## vacant O site near the interface of (001)-oriented monoclinic HfO₂ on amorphous SiO₂, 0.6 Å deep in the a-SiO₂ layer measured from interface 2, bonded to 1 Hf and 1 Si
DFT-HSE06 results
remark: one site in one model; a metastable level; this method missed its lab check; includes rebonding
vertical level above valence band of monoclinic HfO2 (charge +1 to 0): 4.93 eV
relaxation energy after the vertical transition (charge +1 to 0): 1.83 eV
vertical level above valence band of monoclinic HfO2 (charge 0 to +1): 1.32 eV
relaxation energy after the vertical transition (charge 0 to +1): 1.78 eV
mass-weighted displacement ΔQ between the charge states (+1/0): 5.9 amu^½ Å